{"formula": "gas-phase reaction cyclo[CH2CH2CH2CH2CHCH] → chd + H2", "case": "chd: 1,3-cyclohexadiene", "xc": "CCSD(T)//PBE0-D3(BJ)", "remark": "the same calculation in ωB97M-V missed its lab check on main-group barriers", "Eyring activation enthalpy at 298 K (single step) [kJ/mol]": 258.2}
{"formula": "amorphous Al2O3 with 7.2 OH groups/nm²", "case": "surface O atom (bonded to H and 2 Al; donating an H bond to O; 2.5 Å below the adsorbate-free surface's top heavy atom) beside intact adsorbed SiF4, coverage 0.90 × 10¹⁴ cm⁻²", "xc": "r2SCAN ΔSCF on r2SCAN+rVV10 geometries", "remark": "its lab check passed, but had no case like this; one small patch, and a learned potential made the glass; the surface is metastable, as it has a lower form; a bond of the surface opens", "O 1s XPS binding energy referred to the vacuum level of the surface before adsorption and calibrated to a single measured peak [eV]": 538.20, "O 1s relative binding energy (substrate line set to zero) [eV]": 2.17, "initial-state O 1s chemical shift referenced to the substrate signal [eV]": 1.53, "final-state term of ΔE_B(O 1s) relative to the substrate peak [eV]": 0.64}
{"formula": "Sr5Ti4O13 in the Ruddlesden-Popper structure", "case": "(001) film at -2% biaxial strain, space group Ccce", "xc": "DD-PBE0 on r2SCAN+rVV10 geometries", "remark": "not checked against measurements", "computed bandgap [eV]": 3.6}
{"formula": "In-Ga-Zn oxide (amorphous, 3:1:1 metal atomic ratio)", "case": "O atom (bonded to 1 In and 2 Ga; to 2 In and 2 Ga without the defect; 2.61 Å from the defect) at an O vacancy holding two H (charge +2; as one H on metal and a hydroxyl; the missing O was bonded to 1 In and 3 Zn; nearest metals In at 2.0 Å, Zn at 2.1 Å, Zn at 2.3 Å, Zn at 2.8 Å and Zn at 3.1 Å)", "xc": "HSE06 on r2SCAN geometries", "remark": "such values missed their lab check; a learned potential made the glass", "¹⁷O quadrupolar coupling constant C_Q [MHz]": 4.08}
{"formula": "the gas-phase dissociation ZnMe2(py) → ZnMe(py) + CH3", "case": "py: pyridine", "xc": "ωB97M-V//ωB97X-D3(BJ)", "remark": "not checked against measurements", "bond dissociation energy at 0 K [eV]": 3.04}
{"formula": "Al(C2H5)3I/Al3Ti(110) (Al-terminated)", "xc": "rev-vdW-DF2", "remark": "this method missed its lab check", "formation energy taking Al(s), CH4(g), HI(g) and H2(g) as the reference states [eV]": 1.95}
{"formula": "bare (110) face of molybdenum", "case": "reaction Mo(NMe2)4 → Mo(NMe2)3* + NMe2* (Mo(NMe2)4 = tetrakis(dimethylamido)molybdenum), 1.12 nm² periodic slab model", "xc": "optB88-vdW//r2SCAN+rVV10", "remark": "r2SCAN+rVV10 missed its lab check on barriers; a higher saddle may lie on the way; other bonds change too; the adsorbed molecule has a nearly broken bond", "activation barrier from the adsorbed state [eV]": 0.03}
{"formula": "YIrSi", "sg": "#62", "case": "r2SCAN-optimized geometry with lattice parameters b < a < c", "xc": "HSE06", "G/A (ballistic) across (111) [×10¹⁵ S/m²]": 0.219}
{"formula": "amorphous In-Ga-Zn oxide (In:Ga:Zn = 2:1:3)", "case": "O atom (neighbours Ga at 1.87 Å (which has 4 O), In at 2.15 Å (6 O), In at 2.19 Å (5 O), In at 2.62 Å (5 O); 2.85 Å from the defect) at interstitial H (charge -1; as H on metal; nearest metals In at 1.7 Å, Ga at 2.6 Å, Zn at 2.7 Å, Ga at 2.8 Å and Zn at 3.1 Å)", "xc": "r2SCAN", "remark": "not checked against measurements; a learned potential made the glass; usually not the lowest form at this charge; includes a lasting rearrangement of the glass; without the cell's charged background, about 0.2 eV higher per unit of positive charge; with the core hole its sign may differ", "initial-state contribution to the O 1s binding energy shift from the average over O atoms in the defect-free film [eV]": 0.37, "defect-induced initial-state shift in the O 1s binding energy of the same atom [eV]": 0.32}
{"formula": "diamond cubic Si", "sg": "Fd-3m", "case": "Pt on Si's site next to interstitial F, charge -1, C1 but nearly Cs symmetry, local vibrational mode: the only one found about its light atoms, mainly a stretch of Si-F", "xc": "r2SCAN", "remark": "further local modes may be missing", "kinetic energy distribution (KED) fraction for the F atom in the defect": 0.59, "squared amplitude of the normalized mass-weighted eigenvector on a Si atom 1.64 Å from the defect F": 0.41, "displacement angle θ relative to ⟨111⟩ (defect F) [°]": 15}
{"formula": "beta-Si3N4", "case": "phosphorus-phosphorus pair (P(Si)–P(Si)), charge +1, spin 1/2, about C1 symmetry, nucleus: Si with 4 N at 1.72 to 1.76 Å, 3.02 Å from the atom with the most spin", "xc": "DD-PBE0 on HSE06 geometries", "remark": "this charge is never the stable one; the isotropic part lacks core polarization", "Fermi-contact hyperfine coupling a for silicon-29 [MHz]": -22.5, "axial component b of the ²⁹Si hyperfine tensor (A∥ = a + 2b) [MHz]": -1.48}
{"formula": "atomic N adsorbed on hydroxylated anatase TiO2(001), with 4.7 terminal OH per nm²", "case": "coverage 0.78 per nm², reacted: NH (with H from the surface, on O and Ti)", "xc": "RPBE-D3//r2SCAN+rVV10", "remark": "not checked against measurements; the real surface's reconstruction is left out; other products may be lower", "E_ads for reactive adsorption from the gas phase (negative if exothermic) [eV]": -2.17}
{"formula": "gas-phase reaction ZnCl(NiPr2) → ZnCl(NHiPr) + propene", "xc": "PBE0-D3(BJ)", "modulus of the imaginary harmonic frequency of the transition structure [cm-1]": 950, "TS C-H bond distance (cleaving bond) [Å]": 1.730, "TS N-C bond distance (cleaving bond) [Å]": 1.560, "transition-state N-H bond length (bond being formed) [Å]": 1.137}
{"formula": "gas-phase EI fragmentation BiOCl + e⁻ → [BiCl]⁺ + O + 2e⁻", "xc": "PBE0-D3(BJ)//ωB97X-D3(BJ)", "remark": "not checked against measurements", "thermochemical threshold at 0 K [eV]": 11.46}
{"formula": "anatase TiO2 with 1 Si for Ti in 8 formula units", "case": "(101) film at -2% biaxial strain, space group Cm, the ideal anatase cell's axes, single domain at 0 K and fixed strain", "xc": "PBEsol", "remark": "the same calculation in r2SCAN+rVV10 missed its lab check", "directionally averaged static relative permittivity ε_r": 34.3, "out-of-plane ε(0)": 46.0, "static ε_r (E ∥ a)": 46.3, "static permittivity in the b direction": 33.3, "ε_c(0)": 23.4}
{"formula": "bare Cu(111)", "case": "reaction Ru(EtCp)2 → C14H17Ru* + H* (by C-H scission; Ru(EtCp)2 = bis(ethylcyclopentadienyl)ruthenium) at a full inhibitor layer of 2,2,6,6-tetramethyl-3,5-heptanedione (enol) (bound by Hthd → C11H19O2* + ½ H2; 1.3 per nm²), less one molecule per cell,, 1.48 nm² cell", "xc": "optB88-vdW//r2SCAN+rVV10", "remark": "not checked against measurements; no path to this product was searched; the inhibitors move aside, over an unknown barrier", "reaction energy to the adsorbed products, relative to the separated reactants [eV]": -0.81}
{"formula": "single silver atom on free-standing graphene with a C monovacancy under a 6% biaxial tensile strain", "xc": "r2SCAN+rVV10", "remark": "this method missed its lab check", "binding strength at the deepest site, measured from the isolated atom (positive if bound) [eV]": 3.14, "E_TS (through-sheet penetration, free atom = 0) [eV]": -1.94, "relative energy of the deepest site (zero: Ag atom in its bulk) [eV]": 0.02, "transition-state energy for passing through the sheet, relative to bulk Ag [eV]": 1.23, "energy at the global minimum site vs. adatom on the pristine sheet [eV]": -2.78, "saddle-point energy for permeation through the sheet, relative to an adatom on the pristine sheet [eV]": -1.58}
{"formula": "S segregant at the O-terminated Mo(110)/SiO2(0001) coincidence interface (SiO2 as α-quartz)", "case": "substituting on the most compressed Mo site, one solute atom per 1.19 nm², matched at 17:6 surface cells, rotated by 4.7°, SiO2 strained by -0.9% and -4.3%", "xc": "r2SCAN", "remark": "not checked against measurements; an idealized interface, with no sites tried inside the SiO2; the partner has distorted", "dopant or impurity segregation energy, bulk Mo substitutional site as zero (negative if trapped) [eV]": -2.46}
{"formula": "Pbcn HfO2 (110) slab in vacuum (2 cation layers)", "case": "bare slab, Miller indices for a 4.9 × 5.7 × 5.2 Å cell", "xc": "r2SCAN+rVV10", "remark": "not checked against measurements", "mean effective coordination number CN_eff for cation plane 1 from the top surface and its counterpart from the bottom surface": 5.3}
{"formula": "Ni(CH2CHCH2)2/SiH4/H2 thermal ALD of NiSi2 (dosed in that order) on Si-terminated NiSi2(111)", "case": "doses: 10 Pa for 2 s then 100 Pa for 10 s then 100 Pa for 10 s, with 5 s purges", "xc": "a mean-field microkinetic model on rev-vdW-DF2 (worse than guessing on published processes)", "remark": "this model missed its lab check; growth from the precursor alone may be false; the model has no sink for the precursor's carbon, so any that stays limits growth; saturation is unsure, as dense layers rebuild the surface; unlimited, CVD-like growth from an endless supply of gas, off the film's composition, with solid C favoured", "net Ni growth per cycle at 300 °C [atoms/nm²]": 8.5, "net Si growth per cycle at 300 °C [atoms/nm²]": 1.8, "net Ni growth per cycle at 400 °C [atoms/nm²]": 800, "net Si growth per cycle at 400 °C [atoms/nm²]": 13}
{"formula": "monoclinic (P21/c) ZrO2 with La on 12.5% of the cation sites, Si on 6.25% of the cation sites and compensating vacancies on 3.12% of the O sites", "case": "stress-free, one quasi-random Zr26La4Si2O62 cell", "xc": "r2SCAN+rVV10", "effective CN of La": 6.5, "average bond length l_av of La [Å]": 2.394, "effective CN of Zr": 6.3, "average bond length l_av of Zr [Å]": 2.134, "effective CN of Si": 4.0, "average bond length l_av of Si [Å]": 1.663}
{"formula": "polar orthorhombic (Pca21) ZrO2 with Lu on 3.12% of the cation sites and Nb on 3.12% of the cation sites", "case": "fully relaxed, one Zr30LuNbO64 special quasirandom structure (SQS), single-domain, x_1 along the long axis and x_3 along P, with P referenced to fluorite", "xc": "r2SCAN+rVV10", "remark": "not checked against measurements", "piezoelectric stress constant e33 [C m⁻²]": -1.67, "piezoelectric stress constant e31 [C m⁻²]": -1.81, "piezoelectric stress constant e32 [C m⁻²]": -1.93, "piezoelectric stress constant e15 [C m⁻²]": -0.27, "piezoelectric stress constant e24 [C m⁻²]": 0.75}
{"formula": "Ru", "sg": "#194", "case": "exchange of a solute Ag atom with a neighboring Ru vacancy, migration path of 2.64 Å, initial-to-final site vector (0.33, 0.67, 0.5) in crystal coordinates", "xc": "RPBE + a wind-force scattering model", "remark": "the same calculation in r2SCAN missed its lab check; its sign is often wrong in transition metals", "electron-wind parameter K = ρZ_wind for I ∥ jump vector, counted negative when the wind drives the atom along the electron flow [μΩ cm]": 25}
{"formula": "one nickel atom replacing aluminum in the uppermost plane of the aluminum-terminated (001) face of theta-CuAl2", "xc": "r2SCAN+rVV10 on rescaled rev-vdW-DF2 geometries", "remark": "the same calculation in rev-vdW-DF2 missed its lab check on pure metals", "formation energy of substitutional Ni with respect to elemental solid Al and ferromagnetic bulk Ni [eV]": 0.02, "segregation energy E_seg with respect to the same type of site at a depth of 4.7 Å (negative if this site is favoured) [eV]": 0.00}